Computed values

r2SCAN run on Y12Pd6Al (Im-3), (111) facet finished: vacuum work function = 3.29 eV